First-principles data

crystal, space group, functional, Wannier–Mott exciton Rydberg energy Ry* [eV], Wannier-Mott exciton radius [angstrom]
triclinic Hf3SnO8, P1, the Wannier-Mott model (on r2SCAN's masses and permittivity), 0.570, 2.8